First-principles data

Calculations on ordered Ba₀.₅Sr₀.₅S₀.₅Te₀.₅ (space group R3m) with MS1 yield an orientationally averaged effective hole mass (harmonic average) of 0.544 m_e.